With rev-vdW-DF2, we obtain for an α-In2Se3 bilayer with inward-facing fourfold-coordinated sides along the AcBbA BcCaB → AcBbA CaAbC sliding path (biaxial strain of -4%, stacking sequence read from the bottom up, capital letters denote anions) (remark: not checked against measurements; a layer's own planes slip at some shifts, so it may keep its form only by symmetry; sensitive to the choice of valence shells; a change to the β form may be easier than sliding) a sliding energy barrier of 15.87 meV per unit cell and an E_barrier/A for interlayer sliding of 1.208 meV/Å^2.